Q: What does DFT (PBEsol) give for Sc3PdGa5 (P-62m)?
A: The resistivity ρ at 300 K is 28.5 μΩ cm.

Task: estimate the DFT-LDA result for Y3Ru2Ni (P4/mmm) (-1% biaxial strain in the (110) plane) (remark: doubtful).
Answer: density of states N(E) averaged over approximately E_F ± 0.2 eV 0.399 states/eV per atom

Task: estimate the r²SCAN+rVV10 result for CoNi5Al2 (I4/mmm).
Answer: magnetic moment 0.37 μB per atom

Q: What does DFT-LDA give for AuIn2 (Fm-3m) (+1% biaxial strain in the (110) plane)?
A: The lowest ω_opt(Γ) (< 0 if imaginary) is 120.3 cm⁻¹.

Task: estimate the MACE-MPA-0 (machine-learned potential) result for LaAg2GaS4 (I-4).
Answer: Voigt–Reuss–Hill shear modulus 6.46 GPa, VRH Young's modulus 18.52 GPa, C11 50.50 GPa, C12 41.21 GPa, C13 43.59 GPa and C33 56.92 GPa

Task: estimate the GFN1-xTB (tight binding) result for TiSi4C5 (I-4).
Answer: cell volume per atom 11.3 A^3/atom

Task: estimate the SG4 result for R-niobium pentoxide.
Answer: computed band-gap energy 2.28 eV
In experiments on Nb2O5 (phase not stated), the band gap is 3.4 eV (approximate).

Task: estimate the DFT (PBEsol) result for RbCsPtC2 (P3m1).
Answer: cell volume per atom 26.9 A^3/atom

Task: estimate the rVV10 result for Mg2MnI6 (C2/m) (on the lattice of Mg2CaI6).
Answer: maximum atom-resolved spin moment 4.551 μ_B

Task: estimate the r2SCAN meta-GGA result for HfTiFe4 (F-43m) (remark: doubtful).
Answer: cell volume per atom 13.9 A^3/atom

Q: What does DFT (PBEsol) give for TlAlCl2F4 (C2/m)?
A: The CBM effective mass is 0.78 mₑ.

Task: estimate the WC result for Hf6NiAl2 (P-62m) (remark: doubtful: it includes the strain energy of another functional's geometry).
Answer: heat of formation -0.34 eV atom⁻¹